Crystal; Space group; Case; Theory; Remark; Result
ordered Mg0.5Zn0.5SnSb2; I-4; -; MACE-MPA-0 (machine-learned potential); -; formation energy -0.09 eV/atom
In5Cl9; R-3c; +1.2% biaxial strain in the (0001) plane; GGA-PBEsol; -; calculated band-gap energy 2.61 eV
GeCrTe3; -; freestanding sheet; HSE; -; ionization potential (IP) 5.33 eV
CdHfSi2O7; C2; -; GGA-PBE; -; formation energy -2.72 eV/atom
La2ScAlO6; R-3; (0001) in-plane biaxial strain of -0.8%; GGA-PBEsol; -; "min. optical phonon freq. at Γ (imag. as negative) -46.91 1/cm; average electronic part of the relative permittivity 4.986; direction-averaged n(0) 2.233; birefringence Δn (ne − no) -0.064"
h-TiAl2; -; under uniaxial strain of +2.4% in the [100] direction, other dimensions fixed; GGA-PBE; without LO-TO splitting; highest optical phonon frequency at Γ 339 1/cm
Sn2Si3Ge4C; P3m1; under an applied pressure of 8 GPa; GGA-PBE; -; "lattice parameter a 3.802 Å; c-axis length 16.20 Å; density 5.109 g cm⁻³; mean NN distance 2.295 Å; minimum first-shell coordination distance d_min of Sn 2.508 Å; longest Sn–neighbour distance in the first coordination sphere 2.571 Å"
ordered Mg0.75Zn0.25O; P4/mmm; -; rigid-ion Morse (force field); -; "isotropic shear modulus μ (Hill approximation) 103.5 GPa; Young's modulus (Voigt–Reuss–Hill average) 258.8 GPa; energy relative to the P3m1 phase -127.7 meV/atom; Voigt-Reuss-Hill Poisson ratio ν_VRH 0.251; aggregate compressional wave velocity VP 8.346 km s⁻¹; speed of sound (shear waves, polycrystal) 4.815 km s⁻¹"
ordered MoS0.5Se1.5; -; freestanding sheet, uniaxial ε = +3.2% along the shortest lattice translation; LDA; doubtful; ionization potential (IP) 5.42 eV
PtSn3S5Se3; Pm; -; r²SCAN; doubtful: it includes the strain energy of another functional's geometry; formation energy -0.46 eV/atom
ordered CuIn0.5Ga0.5O2; P-3m1; +2.4% (0001) biaxial strain, out-of-plane dimension fixed; GGA-PBE; without LO-TO splitting; highest optical phonon frequency at Γ 658 1/cm
Nb3WPt4Si4; Pm; -; GGA-PBE; -; calculated band-gap energy 0.00 eV